Crystal; Space group; Functional; Remark; Calculated band gap [eV]
rhombohedral NaTe; R3m; PBEsol; doubtful: the gap is so narrow that the bands may be crossed or inverted; 0.06